Computed values

When CoTa2O6 (space group C2/m) (-0.8% biaxial strain in the (001) plane) is calculated with CHGNet 0.3.0 (machine-learned potential), the energy difference ΔE with respect to the unstrained lattice is 1.003 meV per atom and the ⟨σ_∥⟩ (tension positive) is -1.638 GPa.
We ran PET-OMAD-S (machine-learned potential) on YSc6InN8 (space group C2/m) (+1.5% biaxial strain in the (001) plane) and found that its energy difference ΔE with respect to the unstrained lattice is 6.546 meV per atom and its ⟨σ_∥⟩ (tension positive) is 5.769 GPa.